DFT results

| Crystal | Case | Theory | Remark | Result |
|---|---|---|---|---|
| a-Al₂O₃ surface covered with fluorine at 7.2 atoms/nm² | tricarbonyl(trimethylenemethane)ruthenium adsorbed, 1.11 nm² cell | transition-state theory on optB88-vdW//r²SCAN+rVV10 | not checked against measurements; one patch of a glass that a learned potential made; the slab has a lower form | activation energy for molecular desorption from the Arrhenius equation at 250 °C 1.10 eV; log10 of the rate constant for non-dissociative desorption in s⁻¹ at 150 °C 4.6; log10 of the rate constant for non-dissociative desorption in s⁻¹ at 250 °C 7.2; log10 of the rate constant for non-dissociative desorption in s⁻¹ at 350 °C 8.9; log10 of the rate constant for non-dissociative desorption in s⁻¹ at 450 °C 10.1 |
| hydroxyl-covered hexagonal La₂O₃(0001) (OH coverage 10.0 nm⁻²) | HfCl4 adsorbed, 1.20 nm² cell | transition-state theory on HSE06-D3(BJ)//r²SCAN+rVV10 | not checked against measurements; includes a rearrangement of the surface; the slab has a lower form; the surface has many forms, and lower ones may exist | activation energy for molecular desorption from the Arrhenius equation at 250 °C 4.14 eV; log10 of the rate constant for non-dissociative desorption in s⁻¹ at 150 °C -30.4; log10 of the rate constant for non-dissociative desorption in s⁻¹ at 250 °C -20.9; log10 of the rate constant for non-dissociative desorption in s⁻¹ at 350 °C -14.5; log10 of the rate constant for non-dissociative desorption in s⁻¹ at 450 °C -9.9 |
| amorphous SiO2 with 4.1 OH per nm² | bis(cyclopentadienyl)ruthenium adsorbed, 1.45 nm² cell | transition-state theory on optB88-vdW//r²SCAN+rVV10 | not checked against measurements; one patch of a glass that a learned potential made; the slab has a lower form | activation energy for molecular desorption from the Arrhenius equation at 250 °C 1.03 eV; log10 of the rate constant for non-dissociative desorption in s⁻¹ at 150 °C 4.3; log10 of the rate constant for non-dissociative desorption in s⁻¹ at 250 °C 6.7; log10 of the rate constant for non-dissociative desorption in s⁻¹ at 350 °C 8.3; log10 of the rate constant for non-dissociative desorption in s⁻¹ at 450 °C 9.4 |
| bare TiN(100) slab | WF6 adsorbed on a full inhibitor layer of acetic acid (bound by AcOH → C2H3O2* + ½ H2; 5.6 per nm²), less one molecule per cell,, 1.78 nm² cell | transition-state theory on rev-vdW-DF2//r²SCAN+rVV10 | not checked against measurements; with estimated vibrations | activation energy for molecular desorption from the Arrhenius equation at 400 °C 1.84 eV; log10 of the rate constant for non-dissociative desorption in s⁻¹ at 250 °C 0.2; log10 of the rate constant for non-dissociative desorption in s⁻¹ at 400 °C 4.1; log10 of the rate constant for non-dissociative desorption in s⁻¹ at 550 °C 6.6 |
| bare (110) face of molybdenum | bis(cyclopentadienyl)dihydridomolybdenum adsorbed on a full inhibitor layer of bis(dimethylamino)dimethylsilane (bound by SiMe2(NMe2)2 → SiC6H17N2* + ½ H2; 2.0 per nm²), 1.54 nm² cell | transition-state theory on rev-vdW-DF2//r²SCAN+rVV10 | not checked against measurements; with estimated vibrations | activation energy for molecular desorption from the Arrhenius equation at 250 °C 0.51 eV; log10 of the rate constant for non-dissociative desorption in s⁻¹ at 150 °C 10.9; log10 of the rate constant for non-dissociative desorption in s⁻¹ at 250 °C 12.1; log10 of the rate constant for non-dissociative desorption in s⁻¹ at 350 °C 12.9 |
| bare (110) face of tungsten | bis(ethylbenzene)molybdenum adsorbed on a full inhibitor layer of acetic acid (bound by AcOH → C2H3O2* + ½ H2; 7.4 per nm²), 1.48 nm² cell | transition-state theory on optB88-vdW//r²SCAN+rVV10 | not checked against measurements; with estimated vibrations | activation energy for molecular desorption from the Arrhenius equation at 250 °C 0.82 eV; log10 of the rate constant for non-dissociative desorption in s⁻¹ at 150 °C 8.7; log10 of the rate constant for non-dissociative desorption in s⁻¹ at 250 °C 10.6; log10 of the rate constant for non-dissociative desorption in s⁻¹ at 350 °C 11.8 |
| bare (0001) face of ruthenium | MoCl5 adsorbed on a full inhibitor layer of 3-hexyne (bound by hexyne → C6H9* + ½ H2; 3.2 per nm²), less one molecule per cell,, 1.57 nm² cell | transition-state theory on r²SCAN+rVV10 | not checked against measurements; with estimated vibrations | activation energy for molecular desorption from the Arrhenius equation at 400 °C 2.70 eV; lg(A/s⁻¹) for desorption of the undissociated molecule, T = 400 °C 18.6; log10 of the rate constant for non-dissociative desorption in s⁻¹ at 250 °C -7.4; log10 of the rate constant for non-dissociative desorption in s⁻¹ at 400 °C -1.6; log10 of the rate constant for non-dissociative desorption in s⁻¹ at 550 °C 2.1 |
| amorphous TiO2 with 4.1 OH per nm² | H2O adsorbed on a full inhibitor layer of 3-hexyne (bound by hexyne + H* → C6H11*; 2.7 per nm²), 1.46 nm² cell | transition-state theory on optB88-vdW//r²SCAN+rVV10 | r2SCAN+rVV10 missed its lab check on layers' densities and losses; one patch of a glass that a learned potential made | activation energy for molecular desorption from the Arrhenius equation at 250 °C 0.69 eV; log10 of the rate constant for non-dissociative desorption in s⁻¹ at 150 °C 8.1; log10 of the rate constant for non-dissociative desorption in s⁻¹ at 250 °C 9.6; log10 of the rate constant for non-dissociative desorption in s⁻¹ at 350 °C 10.7; log10 of the rate constant for non-dissociative desorption in s⁻¹ at 450 °C 11.4 |